DFT results

Crystal; Space group; Functional; Result; measured
Pb9Mn3O16; P-4n2; r2SCAN+U; "density ρ 8.35 g/cc; energy above the convex hull of competing phases 29 meV per atom"; -
hexagonal TiLiS2; P6_3/mmc; r2SCAN; "density ρ 3.09 g/cc; E_coh 4.64 eV per atom"; -
hexagonal Ta3YO6; P6_322; r2SCAN; "density ρ 9.53 g/cc; energy above the convex hull of competing phases 48 meV per atom; E_coh 7.47 eV per atom"; -
orthorhombic IrBa3; Cmcm; rev-vdW-DF2; "density ρ 6.20 g/cc; energy above the convex hull of competing phases 34 meV per atom; electronic density of states at the Fermi level N(EF) 0.84 per eV per atom"; -
pyrite-type RhTe2; -; r2SCAN+rVV10; "density ρ 8.78 g/cc; energy above the convex hull of competing phases 25 meV per atom; E_coh 4.06 eV per atom; electronic density of states at the Fermi level N(EF) 0.65 per eV per atom"; density 8.84 g/cm³ (pyrite, polycrystal)
monoclinic LiK2AsO4; P2_1; r2SCAN; "density ρ 3.01 g/cc; E_coh 4.14 eV per atom"; -
orthorhombic Cu2SrO3; Cmmm; r2SCAN+U; "density ρ 5.50 g/cc; energy above the convex hull of competing phases 10 meV per atom"; -
TaSb3O8; P-1; r2SCAN+rVV10; "density ρ 7.17 g/cc; energy above the convex hull of competing phases 2 meV per atom; E_coh 5.31 eV per atom"; -
orthorhombic KSe2; Cmc2_1; r2SCAN+rVV10; "density ρ 3.57 g/cc; energy above the convex hull of competing phases 47 meV per atom; E_coh 2.87 eV per atom"; -
monoclinic TiZrLa2O4N2; Pc; r2SCAN; "density ρ 6.35 g/cc; energy above the convex hull of competing phases 23 meV per atom; E_coh 6.93 eV per atom"; -
monoclinic Sn2TeSe; P2_1/m; r2SCAN+rVV10; "density ρ 6.18 g/cc; energy above the convex hull of competing phases 19 meV per atom; E_coh 3.40 eV per atom"; -
cubic SnPdLi2; F-43m; r2SCAN+rVV10; "density ρ 6.32 g/cc; energy above the convex hull of competing phases -25 meV per atom; E_coh 3.37 eV per atom; electronic density of states at the Fermi level N(EF) 0.33 per eV per atom"; -
hexagonal Tl2S3; P6_3mc; optB86b-vdW; "density ρ 7.13 g/cc; energy above the convex hull of competing phases 164 meV per atom"; -
trigonal Ti5In2N4; P-3m1; r2SCAN; "density ρ 6.38 g/cc; E_coh 5.74 eV per atom; electronic density of states at the Fermi level N(EF) 0.615 per eV per atom"; -
Hg4As6O11; C2/c; r2SCAN+rVV10; "density ρ 6.18 g/cc; energy above the convex hull of competing phases 61 meV per atom; E_coh 3.52 eV per atom"; -
Ba2Y2O5; C2/m; r2SCAN; "density ρ 5.66 g/cc; energy above the convex hull of competing phases 56 meV per atom; E_coh 6.29 eV per atom"; -